Simulation summary

lithium niobate in #12, ε_[010] = +1.6%, uniaxial / LAK / calculated bandgap: 4.15 eV; vs measured: unstrained LiNbO3 (trigonal, R3c): band gap 4.0 eV